DFT results

atomic Br on Br-precovered Mo(321) (6.3 Br/nm²), 1.11 nm² cell by rev-vdW-DF2 -> d(Br_ads–Mo_surf), shortest 2.58 angstrom